{"formula": "NdSbTe", "sg": "P4/nmm", "xc": "r²SCAN+rVV10", "formation energy [eV/atom]": -1.41}